Simulation summary

crystal  space group  functional  remark  mixing energy relative to Ni₂Fe₂Co₃ and Ni₂Fe₂Pd₃ in the R3m structure [meV atom⁻¹]
intermetallic Ni₂Fe₂Co₂Pd  Pm, No. 6  HSE06  doubtful: it includes the strain energy of another functional's geometry  -19.25